Calculated properties

Ce2Pt5RhB2 in I4/mmm
functional: SevenNet-0 (machine-learned potential)
remark: doubtful: the cell and its end members may not have kept one structure
E_mix (ref. CeRh₃B and CePt₃B, both Pm-3m): -20.53 meV per atom